Calculated properties

orthorhombic LaPS (Pnma), +3% uniaxial strain parallel to [100]
functional: PBEsol
remark: doubtful: the gap is so narrow that the bands may be inverted
directional harmonic mean hole mass ⟨1/mh*⟩⁻¹: 1.819 m_e

tetragonal lanthanum copper oxytelluride (LaCuOTe) (P4/nmm)
functional: PBEsol+U
directional harmonic mean hole mass ⟨1/mh*⟩⁻¹: 0.405 m_e

cubic perovskite barium zirconate
functional: WC
remark: doubtful
directional harmonic mean hole mass ⟨1/mh*⟩⁻¹: 1.166 m_e

h-BN (P63/mmc), -1.5% biaxial strain in the (0001) plane
functional: LDA
remark: doubtful
directional harmonic mean hole mass ⟨1/mh*⟩⁻¹: 0.885 m_e

orthorhombic NiBaO2 (Cmcm), biaxial ε∥ = +0.8%, (100) plane
functional: PBEsol
remark: doubtful
directional harmonic mean hole mass ⟨1/mh*⟩⁻¹: 1.176 m_e

C4H8Cl2N8Zn (P21/c), at 6 GPa
functional: r2SCAN+D3(BJ)
remark: doubtful
directional harmonic mean hole mass ⟨1/mh*⟩⁻¹: 5.582 m_e

triclinic C12H14Cl4N4O2Pt (P-1), at 4.5 GPa
functional: HSE06+D3(BJ)
remark: doubtful
directional harmonic mean hole mass ⟨1/mh*⟩⁻¹: 5.273 m_e

C4H6 (C2/m)
functional: HSE06+D3(BJ)
remark: doubtful
directional harmonic mean hole mass ⟨1/mh*⟩⁻¹: 1.283 m_e

hexagonal gallium phosphate (GaPO4) (P6_222)
functional: HSE06
remark: doubtful
directional harmonic mean hole mass ⟨1/mh*⟩⁻¹: 3.258 m_e

tetragonal Ga2CuPS2 (I-4m2), +3% uniaxial strain parallel to [001]
functional: revTPSS
directional harmonic mean hole mass ⟨1/mh*⟩⁻¹: 0.329 m_e

triclinic B5P2AsSb2 (P1), P1 atomic arrangement with 56% mixed pairs
functional: r2SCAN
directional harmonic mean hole mass ⟨1/mh*⟩⁻¹: 0.259 m_e
energy difference ΔE with respect to the C2 ordered configuration: 6.925 meV/atom

trigonal barium zincate (BaZnO2) (P3_121)
functional: optB88-vdW
directional harmonic mean hole mass ⟨1/mh*⟩⁻¹: 2.478 m_e

tetragonal ZrKRbCl6 (I-4)
functional: HSE06
remark: doubtful
directional harmonic mean hole mass ⟨1/mh*⟩⁻¹: 2.533 m_e

Hf2Sn3S6Se4 (P3m1)
functional: r2SCAN+rVV10
directional harmonic mean hole mass ⟨1/mh*⟩⁻¹: 0.338 m_e

rhombohedral TiScY2O6 (R-3)
functional: mBJ
remark: doubtful
directional harmonic mean hole mass ⟨1/mh*⟩⁻¹: 7.888 m_e

hexagonal AlB5N5As (P-6m2)
functional: r2SCAN+rVV10
directional harmonic mean hole mass ⟨1/mh*⟩⁻¹: 0.092 m_e
median photon energy of the optical transitions: 3.731 eV

triclinic bismuth diselenide (BiSe2) (P-1), at 2 GPa
functional: GAM
directional harmonic mean hole mass ⟨1/mh*⟩⁻¹: 0.252 m_e

tetragonal carbon dioxide (CO2) (P4_2/mnm), at 0.5 GPa
functional: r2SCAN+D3(BJ)
remark: doubtful
directional harmonic mean hole mass ⟨1/mh*⟩⁻¹: 3.031 m_e

monoclinic HfH2S2 (C2/m)
functional: rev-vdW-DF2
remark: doubtful
directional harmonic mean hole mass ⟨1/mh*⟩⁻¹: 0.378 m_e

monoclinic Se2S (P2_1), biaxial ε∥ = -1.2%, (001) plane
functional: r2SCAN+D3(BJ)
remark: doubtful: it relaxed to a cell whose proportions differ from the given one's by over 8%
directional harmonic mean hole mass ⟨1/mh*⟩⁻¹: 0.911 m_e
strain energy per atom: 0.743 meV/atom
average in-plane stress (tensile positive): -0.290 GPa

monoclinic Zn2Ba4N2AsP (Pm)
functional: r2SCAN
directional harmonic mean hole mass ⟨1/mh*⟩⁻¹: 0.340 m_e

monoclinic ScKSiSe2S2 (P2_1), at the lattice parameters of KYSiSe2S2
functional: SCAN+rVV10
directional harmonic mean hole mass ⟨1/mh*⟩⁻¹: 1.467 m_e

RuN3O3Br (P63mc)
functional: r2SCAN+D3(BJ)
remark: doubtful
directional harmonic mean hole mass ⟨1/mh*⟩⁻¹: 2.246 m_e

trigonal CdHgMgS3 (P3m1)
functional: LDA
directional harmonic mean hole mass ⟨1/mh*⟩⁻¹: 0.251 m_e